DFT results

According to HLE16, a substitutional Bi impurity at the W site in strontium tungsten oxide [C2/c, no. 15] (on 1 of 4 sublattice sites) has a theoretical largest spacing between adjacent energy levels near the Fermi level of 1.978 eV and a theoretical HOMO-LUMO energy gap ΔE<sub>HL</sub> of 0.000 eV. At the PBEsol level, a K<sub>2</sub>NaCdF<sub>6</sub>(100) slab [I4/m, no. 87] (6.0 Å thin film) shows an E<sub>vac</sub> − E<sub>F</sub> of 7.59 eV.